Simulation summary

Calculations on ordered InP0.5As0.5 in P3m1 with DFT-PBEsol (remark: doubtful: the k-mesh, or the interpolation on it, may be too coarse) yield an isotropic shear modulus μ (Hill approximation) of 24.39 GPa, a Young's modulus (Voigt–Reuss–Hill average) of 64.06 GPa, a C11 of 94.18 GPa, a C12 of 49.44 GPa, an isotropic Poisson ratio (VRH) of 0.313 and a Vickers hardness predicted by an empirical model of 3.683 GPa.

With DFT (LDA), we obtain for cubic GaAs an isotropic shear modulus μ (Hill approximation) of 44.41 GPa, a Young's modulus (Voigt–Reuss–Hill average) of 111.5 GPa, a C11 of 116.9 GPa, a C12 of 55.33 GPa and a C44 of 56.75 GPa. In the lab, it shows a shear modulus of 47 GPa (polycrystal, 298 K), a Young's modulus of 119 GPa (single crystal), a C11 of 118 GPa (zincblende), a C12 of 53.2 GPa and a C44 of 59.4 GPa (zinc blende).

Calculations on Co2PtNi9 in P4/mmm with PET-OMat-S (machine-learned potential) yield an isotropic shear modulus μ (Hill approximation) of 91.79 GPa, a Young's modulus (Voigt–Reuss–Hill average) of 238.4 GPa, a C11 of 273.5 GPa, a C12 of 157.0 GPa, a C13 of 161.1 GPa and a C33 of 272.3 GPa.

Calculations on ordered Hg0.5Zn0.5Te in R3m (cell parameters taken from CdZnTe2) with PET-MAD-S 1.6 (machine-learned potential) yield an isotropic shear modulus μ (Hill approximation) of 17.57 GPa, a Young's modulus (Voigt–Reuss–Hill average) of 46.44 GPa, a C11 of 68.10 GPa, a C12 of 29.97 GPa, a C13 of 28.35 GPa and a C33 of 83.06 GPa.

Calculations on Co2Ir2GeSi3 in Pm with SevenNet-l3i5 (machine-learned potential) yield an isotropic shear modulus μ (Hill approximation) of 58.66 GPa and a Young's modulus (Voigt–Reuss–Hill average) of 157.4 GPa.

Calculations on Ni2Fe3 in Fmmm with PET-OMat-S (machine-learned potential) yield an isotropic shear modulus μ (Hill approximation) of 60.34 GPa, a Young's modulus (Voigt–Reuss–Hill average) of 161.3 GPa, an isotropic Poisson ratio (VRH) of 0.336, a longitudinal wave velocity of the polycrystalline aggregate of 5.410 km/s, a shear sound speed (polycrystalline) of 2.686 km/s and a Debye characteristic temperature from elastic data of 399.8 K. Measurements on Fe0.60Ni0.40 (alloy, Fm-3m) find a shear modulus of 72 GPa (paramagnetic-state modulus).

Calculations on In3P2Sb in I-4m2 with MACE-MPA-0 (machine-learned potential) yield an isotropic shear modulus μ (Hill approximation) of 22.49 GPa, a Young's modulus (Voigt–Reuss–Hill average) of 59.50 GPa, a C11 of 90.45 GPa, a C12 of 32.09 GPa, a C13 of 45.86 GPa and a C33 of 74.71 GPa.

With PET-OMat-S (machine-learned potential), we obtain for TaSe4 in P4/mcc an isotropic shear modulus μ (Hill approximation) of 30.33 GPa, a Young's modulus (Voigt–Reuss–Hill average) of 75.22 GPa, a C11 of 90.83 GPa, a C12 of 35.00 GPa, a C13 of 12.20 GPa and a C33 of 134.8 GPa.

With PET-OMAD-S (machine-learned potential), we obtain for SeSnO4 in Cmmm an isotropic shear modulus μ (Hill approximation) of 51.38 GPa, a Young's modulus (Voigt–Reuss–Hill average) of 140.2 GPa, an isotropic Poisson ratio (VRH) of 0.365, a longitudinal wave velocity of the polycrystalline aggregate of 6.304 km/s, a shear sound speed (polycrystalline) of 2.910 km/s and a Debye characteristic temperature from elastic data of 427.1 K.

Calculations on AlBN2 in R3m with DFT (LDA) yield an isotropic shear modulus μ (Hill approximation) of 148.3 GPa, a Young's modulus (Voigt–Reuss–Hill average) of 374.8 GPa, a C11 of 456.9 GPa, a C12 of 179.4 GPa and a C13 of 105.5 GPa.

With SevenNet-l3i5 (machine-learned potential), we obtain for AgNb4 in I4/mmm (remark: doubtful: it relaxed to a cell whose proportions differ from the given one's by over 8%) an isotropic shear modulus μ (Hill approximation) of 35.78 GPa, a Young's modulus (Voigt–Reuss–Hill average) of 100.3 GPa, a C11 of 201.1 GPa, a C12 of 152.1 GPa, a C13 of 153.6 GPa and a C33 of 200.9 GPa.

With MACE-MPA-0 (machine-learned potential), we obtain for Mg4CdZnAs4 in Pm an isotropic shear modulus μ (Hill approximation) of 19.62 GPa, a Young's modulus (Voigt–Reuss–Hill average) of 51.40 GPa, an isotropic Poisson ratio (VRH) of 0.310, a longitudinal wave velocity of the polycrystalline aggregate of 4.036 km/s, a shear sound speed (polycrystalline) of 2.118 km/s and a Debye characteristic temperature from elastic data of 252.4 K.

Calculations on In3AlN4 in Pmm2 with PET-OMAD-S+D3(BJ) (machine-learned potential) yield an isotropic shear modulus μ (Hill approximation) of 60.48 GPa, a Young's modulus (Voigt–Reuss–Hill average) of 160.3 GPa, an isotropic Poisson ratio (VRH) of 0.325, a Vickers hardness predicted by an empirical model of 9.132 GPa, a longitudinal wave velocity of the polycrystalline aggregate of 6.031 km/s and a shear sound speed (polycrystalline) of 3.070 km/s.

With PET-OMat-S (machine-learned potential), we obtain for Ni2Co2Zr3Sr3 in Cm an isotropic shear modulus μ (Hill approximation) of 20.99 GPa and a Young's modulus (Voigt–Reuss–Hill average) of 53.55 GPa.

Calculations on GaCd2CuS4 in I-42m with PET-MAD-S 1.6 (machine-learned potential) yield an isotropic shear modulus μ (Hill approximation) of 22.23 GPa, a Young's modulus (Voigt–Reuss–Hill average) of 60.12 GPa, a C11 of 82.78 GPa, a C12 of 56.49 GPa, a C13 of 60.70 GPa and a C33 of 90.90 GPa.

Calculations on TaSiC2 in R3m with PET-OMAD-S (machine-learned potential) yield an isotropic shear modulus μ (Hill approximation) of 89.16 GPa, a Young's modulus (Voigt–Reuss–Hill average) of 233.7 GPa, a C11 of 364.1 GPa, a C12 of 112.3 GPa, a C13 of 127.3 GPa and a C33 of 387.9 GPa.